Computed values

At the vdW-DF-C09 level, TiCuS3 in P21/m (remark: doubtful: it includes the strain energy of another functional's geometry) shows a formation energy from the elements of -0.89 eV per atom.
At the SCAN level, TaWSi2C4 in P3m1 (remark: doubtful: it includes the strain energy of another functional's geometry) shows a formation energy from the elements of 0.09 eV per atom.
According to r2SCAN, Al8Pb in I4/mmm has a formation energy from the elements of 0.17 eV per atom.
According to optB86b-vdW, Co4Hf3Ge4 in Immm (remark: doubtful: it includes the strain energy of another functional's geometry) has a formation energy from the elements of -0.60 eV per atom.
According to PET-MAD-S 1.6 (machine-learned potential), Nb5Ta2 in I4/mmm has a formation energy from the elements of 0.00 eV per atom.
According to PBEsol, Y3Li2SrS6 in C2/m has a formation energy from the elements of -1.99 eV per atom.
At the r2SCAN level, Pd3TiSi5 in Imm2 shows a formation energy from the elements of -0.28 eV per atom.
At the r2SCAN level, FeW3S4 in P-1 shows a formation energy from the elements of -0.50 eV per atom.